[r2SCAN+rVV10] GeS2 in the amorphous state, reaction S-S + NH3 → S-NH2 + H-S of one molecule with one S-S bond, at one 2.02 Å bond picked as typical, with the attacked S bonded to 1 S and 1 Ge, and the leaving S to 1 S and 1 Ge at an angle of 105° to the bond, before the molecule comes (remark: a learned potential made the glass): attacked-S Bader charge = -0.28 e, partial charge (Bader) on the leaving S = -0.29 e